First-principles data

r2SCAN meta-GGA predicts that FeZrScGe2 (C2/m) has a magnetic moment of 0.00 μ_B/atom.

r2SCAN+U predicts that Mo2TiBa3O9 (C2) has a separation of the two highest valence bands in the VBM spin channel of 0.01 eV.